DFT results

[DFT-r2SCAN] YScO3 [Imma], at 10 GPa: maximum first-shell Sc–neighbour separation r_max = 2.104 Å, relative change in volume ΔV/V_0 = -5.327 %